{"formula": "MnWAl₂", "sg": "P4/mmm", "xc": "DFT (PBEsol)", "D(E) averaged from about 0.2 eV below to about 0.2 eV above EF [states/eV per atom]": 0.640, "mean Fermi velocity ⟨vF⟩ [10⁵ m/s]": 3.655, "degree of spin polarisation around EF [%]": -3.07, "highest spin moment of any atom [Bohr magnetons]": 2.498}
{"formula": "ordered ZrTa₀.₅Nb₀.₅Si₂", "sg": "P2/m", "case": "-1% biaxial strain in the (100) plane", "xc": "optB88-vdW", "D(E) averaged from about 0.2 eV below to about 0.2 eV above EF [states/eV per atom]": 0.582}
{"formula": "Ru5Co", "sg": "P-6m2", "case": "on the lattice of Ru5Ir", "xc": "DFT (PBEsol)", "remark": "doubtful", "D(E) averaged from about 0.2 eV below to about 0.2 eV above EF [states/eV per atom]": 0.953, "highest spin moment of any atom [Bohr magnetons]": 1.301}
{"formula": "Ni₂Cu₃", "sg": "C2/m", "case": "+1.2% biaxial strain in the (001) plane", "xc": "DFT (r2SCAN)", "remark": "doubtful", "D(E) averaged from about 0.2 eV below to about 0.2 eV above EF [states/eV per atom]": 0.722}
{"formula": "hcp Ca", "xc": "DFT (PBEsol)", "D(E) averaged from about 0.2 eV below to about 0.2 eV above EF [states/eV per atom]": 1.182, "mean Fermi velocity ⟨vF⟩ [10⁵ m/s]": 3.277, "total-energy difference E − E_I4/mmm [meV/atom]": -16.10}
{"formula": "SnSi₂", "sg": "I4/mmm", "xc": "DFT (PBEsol)", "D(E) averaged from about 0.2 eV below to about 0.2 eV above EF [states/eV per atom]": 0.457, "total-energy difference E − E_P3m1 [meV/atom]": 145.3}
{"formula": "Mg₃Bi", "sg": "Pm3̄m", "xc": "DFT (PBEsol)", "D(E) averaged from about 0.2 eV below to about 0.2 eV above EF [states/eV per atom]": 0.378, "elastic stiffness c11 [GPa]": 54.57, "elastic stiffness c12 [GPa]": 37.30}
{"formula": "ordered Sn₀.₁₂₅Ge₀.₇₅Si₀.₁₂₅", "sg": "Cm", "case": "+3% biaxial strain in the (001) plane, other dimensions held", "xc": "LAK", "D(E) averaged from about 0.2 eV below to about 0.2 eV above EF [states/eV per atom]": 0.009}
{"formula": "ordered NiSi₀.₂₅Ge₀.₇₅", "sg": "Pm", "case": "+1% uniaxial strain along [010]", "xc": "DFT (r2SCAN)", "D(E) averaged from about 0.2 eV below to about 0.2 eV above EF [states/eV per atom]": 0.265, "strain energy per atom [meV/atom]": 0.560, "uniaxial normal stress (compression negative) [GPa]": 1.293}
{"formula": "Ti₂W₂Cu", "sg": "Cm", "case": "+2% uniaxial strain along [010]", "xc": "DFT (LDA)", "D(E) averaged from about 0.2 eV below to about 0.2 eV above EF [states/eV per atom]": 1.006}
{"formula": "Ti₂Fe₄SnC", "sg": "P4/mmm", "xc": "DFT (PBEsol)", "remark": "doubtful", "D(E) averaged from about 0.2 eV below to about 0.2 eV above EF [states/eV per atom]": 0.306}
{"formula": "LaRu₃Si₂", "sg": "P6/mmm", "xc": "DFT (PBE)", "D(E) averaged from about 0.2 eV below to about 0.2 eV above EF [states/eV per atom]": 0.922}
{"formula": "ZrTaGe₂", "sg": "P4/mmm", "xc": "r2SCAN+rVV10", "D(E) averaged from about 0.2 eV below to about 0.2 eV above EF [states/eV per atom]": 0.497, "mean Fermi velocity ⟨vF⟩ [10⁵ m/s]": 4.902}
{"formula": "LaRu₂Ge₂", "sg": "I4/mmm", "xc": "DFT (PBE)", "D(E) averaged from about 0.2 eV below to about 0.2 eV above EF [states/eV per atom]": 0.479, "intraband plasma frequency ωp (isotropic average) [eV]": 3.938, "intraband plasma frequency ωp (E ∥ ab) [eV]": 3.100, "bare c-axis plasma frequency ωp,c [eV]": 5.225, "direction-averaged ρλ [10⁻¹⁶ Ω m²]": 16.97, "in-plane ρ0 × λ (⊥ c) [10⁻¹⁶ Ω m²]": 26.25}
{"formula": "Hf₅CN₄", "sg": "I4/mmm", "xc": "DFT (PBE)", "D(E) averaged from about 0.2 eV below to about 0.2 eV above EF [states/eV per atom]": 0.289}
{"formula": "Co3NiCu2", "sg": "Cm", "case": "-1% uniaxial strain along [010]", "xc": "DFT (PBE)", "D(E) averaged from about 0.2 eV below to about 0.2 eV above EF [states/eV per atom]": 1.010, "degree of spin polarisation around EF [%]": -67.92, "highest spin moment of any atom [Bohr magnetons]": 1.669, "strain energy per atom [meV/atom]": 0.798, "uniaxial normal stress (compression negative) [GPa]": -2.121}
{"formula": "Ta₂NbCN₂", "sg": "Amm2", "xc": "LAK", "D(E) averaged from about 0.2 eV below to about 0.2 eV above EF [states/eV per atom]": 0.213}
{"formula": "HfMoP2", "sg": "Imm2", "case": "-2.4% uniaxial strain along [001], other dimensions held", "xc": "DFT (PBE)", "D(E) averaged from about 0.2 eV below to about 0.2 eV above EF [states/eV per atom]": 0.182, "mean Fermi velocity ⟨vF⟩ [10⁵ m/s]": 3.074, "strain energy per atom [meV/atom]": 7.974, "uniaxial normal stress (compression negative) [GPa]": -6.549}
{"formula": "C54 TiGe2", "sg": "Fddd", "xc": "PW91", "D(E) averaged from about 0.2 eV below to about 0.2 eV above EF [states/eV per atom]": 0.357}
{"formula": "PtCu₂", "sg": "C2/m", "case": "+1% biaxial strain in the (001) plane", "xc": "DFT (PBE)", "D(E) averaged from about 0.2 eV below to about 0.2 eV above EF [states/eV per atom]": 0.445, "strain energy per atom [meV/atom]": 1.832, "mean in-plane normal stress in the tension-positive convention [GPa]": 2.441}
{"formula": "BaPbZrNbO₆", "sg": "P4mm", "case": "at 5 GPa", "xc": "DFT (LDA)", "D(E) averaged from about 0.2 eV below to about 0.2 eV above EF [states/eV per atom]": 0.250}
{"formula": "ordered Ba₀.₅Ca₀.₅RuO₃", "sg": "P4/mmm", "case": "on the lattice of BaCaSn2O6", "xc": "DFT (LDA)", "D(E) averaged from about 0.2 eV below to about 0.2 eV above EF [states/eV per atom]": 0.693, "degree of spin polarisation around EF [%]": 12.59, "highest spin moment of any atom [Bohr magnetons]": 1.110}
{"formula": "PdAu", "sg": "R3̄m", "case": "+0.5% biaxial strain in the (0001) plane", "xc": "DFT (PBEsol)", "D(E) averaged from about 0.2 eV below to about 0.2 eV above EF [states/eV per atom]": 0.656, "mean Fermi velocity ⟨vF⟩ [10⁵ m/s]": 5.074, "strain energy per atom [meV/atom]": 0.649, "mean in-plane normal stress in the tension-positive convention [GPa]": 1.313}
{"formula": "D0a MoNi₃", "case": "+0.75% shear strain between [010] and [001]", "xc": "DFT (PBEsol)", "D(E) averaged from about 0.2 eV below to about 0.2 eV above EF [states/eV per atom]": 0.780, "strain energy per atom [meV/atom]": 0.221, "shearing stress [GPa]": 0.810}